First-principles data

HfTa2SnSe8 in P2/m | r2SCAN+D3(BJ) | lattice constant a 8.921 Å | lattice constant b 3.648 Å | lattice constant c 9.109 Å
Mg3V2O8 in Cmce, In substituting for Mg (site 2 of 2), 1 in 6 | r²SCAN | lattice constant a 6.098 Å | lattice constant b 11.57 Å | lattice constant c 8.347 Å | mean distance from the doped site to its 6 nearest neighbours 2.158 Å | change in volume per atom 3.022 %
Sc3Rh2In3 in P-62m, Ir substituting for Rh, 1 in 6 | r²SCAN | lattice constant a 7.464 Å | lattice constant c 3.267 Å | mean distance from the doped site to its 11 nearest neighbours 2.898 Å | change in volume per atom 0.033 %
Rh₃W in P6₃/mmc, Ta_{W} defect, site fraction 1/6 | r²SCAN | lattice constant a 5.471 Å | lattice constant c 4.350 Å | mean distance from the doped site to its 12 nearest neighbours 2.728 Å | change in volume per atom 0.426 %
PtFe₃ in P6₃/mmc | GGA-PBEsol | lattice constant a 5.181 Å | lattice constant c 8.517 Å | density 12.16 g/cm³ | mean distance to the nearest neighbour 2.566 Å | shortest distance between two atoms 2.525 Å
Zn2SnO4 in Cmmm, P substituting for O (3-fold site), 1 in 16 | r²SCAN | lattice constant a 5.691 Å | lattice constant b 9.208 Å | lattice constant c 3.301 Å | mean distance from the doped site to its 3 nearest neighbours 2.042 Å | change in volume per atom 5.040 %
TaVMn2Ir2Al2 in P-4m2 | r²SCAN | lattice constant a 4.228 Å | lattice constant c 5.990 Å
WSi₇C₈ in Pm, B_{C} defect (site 2 of 8), site fraction 1/16 | r²SCAN | lattice constant a 5.451 Å | lattice constant b 3.104 Å | lattice constant c 10.29 Å | mean distance from the doped site to its 4 nearest neighbours 1.923 Å | change in volume per atom 1.457 %
NbNaS₆ in Cc | HSE | lattice constant a 7.641 Å | lattice constant b 12.99 Å | lattice constant c 7.172 Å
Ni8AgCu3Sn4 in P4/mmm, Sb substituting for Sn (next to 4 Ag, 2 Cu and 8 Ni), 1 in 8 | r²SCAN | lattice constant a 4.248 Å | lattice constant c 11.80 Å | mean distance from the doped site to its 14 nearest neighbours 2.797 Å | change in volume per atom 0.104 %
Ca2Mg3La in P4/mmm | r²SCAN | lattice constant a 3.881 Å | lattice constant c 12.55 Å | density 2.566 g/cm³ | mean distance to the nearest neighbour 3.440 Å | shortest distance between two atoms 3.429 Å
niobium diarsenide (NbAs₂) in C2/m, Zr_{Nb} defect, site fraction 1/16 | r²SCAN | lattice constant a 9.388 Å | lattice constant b 3.418 Å | lattice constant c 7.875 Å | mean distance from the doped site to its 11 nearest neighbours 2.915 Å | change in volume per atom 0.616 %